[PBEsol on r2SCAN geometries] hydrogen-terminated silicon (100)-(2×1) with singly capped dimer atoms and 0.8 × 10¹⁴ cm⁻² of bromine in place of hydrogen, recoil ejection of Br from the surface, kick along the outward normal to the Br atom, which has 1 Br-Si bond to the surface and is outermost, 1.18 nm² cell at 0 K (remark: the same calculation in r2SCAN missed its lab check on differences between elements' cohesive energies): frozen-geometry removal energy E_rem of neutral Br = 3.86 eV